DFT results

[r²SCAN] α-Al2O3 [R-3c], Si on Al's site next to Zn on Al's site, charge 0 (remark: such values missed their lab check): initial-state O 1s binding-energy shift from the perfect crystal (mean over 3 atoms 1.5 Å from the defect's centre) = 0.09 eV, initial-state O 1s binding-energy shift from the perfect crystal (mean over 3 atoms 2.7 Å from the defect's centre) = -0.24 eV, initial-state O 1s binding-energy shift from the perfect crystal (mean over 3 atoms 2.8 Å from the defect's centre) = 0.39 eV, initial-state O 1s binding-energy shift from the perfect crystal (mean over 2 atoms 4.6 Å from the defect's centre) = -0.21 eV